In3Al2AsSb4 [R3m] (at 3 GPa) was studied in PBEsol, where its lowest optical phonon frequency at Γ (imaginary shown as negative) equals 22.77 1/cm.

Within r2SCAN, In2GaAlP3Sb [Cm] is found to have a lowest optical phonon frequency at Γ (imaginary shown as negative) of 61.95 1/cm.

Within r2SCAN+D3(BJ), A-type Y2O3 [P-3m1] is found to have a lowest optical phonon frequency at Γ (imaginary shown as negative) of 142.7 1/cm, a mean electronic dielectric constant ε∞ of 4.119, a directionally averaged long-wavelength refractive index of 2.030 and a ne − no of -0.049. In experiments on Y2O3 (Ia-3), the electronic permittivity is 3.64 and the refractive index is 1.9 (infrared material).

Within PBEsol, Hf2TiGeO8 [C222] is found to have a lowest optical phonon frequency at Γ (imaginary shown as negative) of 89.39 1/cm, a mean electronic dielectric constant ε∞ of 4.795 and a directionally averaged long-wavelength refractive index of 2.190.

WPt2Cu [P4/mmm] (+1.5% biaxial strain in the (100) plane, other dimensions held) was studied in PBEsol, where its lowest optical phonon frequency at Γ (imaginary shown as negative) equals 94.66 1/cm.

Within HSE06, Mg2NiPd [Fm-3m] (in the Mg2NiCu lattice) (remark: doubtful: the cells may be in different spin or electronic states, so their differences needn't come from the stated change) is found to have a lowest optical phonon frequency at Γ (imaginary shown as negative) of 141.7 1/cm.

Pb2SnSSe2 [P-3m1] (-2% biaxial strain in the (10-10) plane) was studied in BEEF-vdW, where its lowest optical phonon frequency at Γ (imaginary shown as negative) equals -38.83 1/cm.

Within PBEsol, Fr2CdTe2 [Ibam] (in the Fr2ZnTe2 lattice) is found to have a lowest optical phonon frequency at Γ (imaginary shown as negative) of 31.85 1/cm, a mean electronic dielectric constant ε∞ of 5.351 and a directionally averaged long-wavelength refractive index of 2.313.

NaCuHgSnSe4 [I-4] (+2.4% biaxial (110) strain at constant perpendicular cell length) was studied in r2SCAN, where its lowest optical phonon frequency at Γ (imaginary shown as negative) equals 33.17 1/cm.

Within r2SCAN, antiperovskite Sr3SnO is found to have a lowest optical phonon frequency at Γ (imaginary shown as negative) of 85.16 1/cm.

YBaCuFeO5 [P4mm] (+2% axial strain along [001] at fixed cross-section) was studied in r2SCAN (remark: not the ground state), where its lowest optical phonon frequency at Γ (imaginary shown as negative) equals 86.48 1/cm.

Within PET-OMat-S (machine-learned potential), Mg6HfO8 [Fm-3m] is found to have a lowest optical phonon frequency at Γ (imaginary shown as negative) of 143.8 1/cm, a lattice thermal conductivity at 300 K, averaged over x, y and z of 6.794 W/mK and a mean phonon thermal conductivity κph at 300 K, excluding phonon-isotope scattering of 6.857 W/mK.

Within PBEsol, Au2GeSb [R3m] is found to have a lowest optical phonon frequency at Γ (imaginary shown as negative) of 62.60 1/cm.

Within PET-OMat-S (machine-learned potential), V4InGeN2 [P-6m2] is found to have a lowest optical phonon frequency at Γ (imaginary shown as negative) of 88.32 1/cm.

Pt3Pd3GeSi2 [P-62m] was studied in PET-OMAD-S (machine-learned potential), where its lowest optical phonon frequency at Γ (imaginary shown as negative) equals 38.54 1/cm.

CaRh2O6 [P-31m] was studied in MACE-MPA-0 (machine-learned potential), where its lowest optical phonon frequency at Γ (imaginary shown as negative) equals 127.7 1/cm.